First-principles data

At the ωB97X-D3(BJ) level, an intermediate in the insertion reaction RuCl₂(CO)₃ + SiF₂ → Ru(SiClF₂)Cl(CO)₃ in the gas phase (2S+1 = 1, both reactant-side and product-side bonds present) shows a r_Ru–Cl (bond cleaved in the reaction) of 2.59 angstrom, a Ru-Cl Mayer bond order (bond broken by the reaction) of 0.39, a Ru-Si internuclear distance for the bond formed in going from reactants to products of 2.27 angstrom, a bond order (Mayer) of the Ru–Si bond formed on going from reactants to products of 0.93, a Si-Cl internuclear distance for the bond formed in going from reactants to products of 2.14 angstrom and a bond order (Mayer) of the Si–Cl bond formed on going from reactants to products of 0.89.